crystal & symmetry & case & functional & result \\
\hline
Ni5Ag3 & Fmmm & -3.6% uniaxial strain along [100] & GGA-PBEsol & volume 12.5 Å³ per atom \\
Nb2SnReSe8 & Cm & under uniaxial strain of +2.25% in the [010] direction, other dimensions fixed & PBEsol+DMFT & largest lasting moment of a d shell in the paramagnet 0.176 μB; largest instantaneous moment of a d shell 1.707 μB; mass enhancement of the quasiparticles 1.094 \\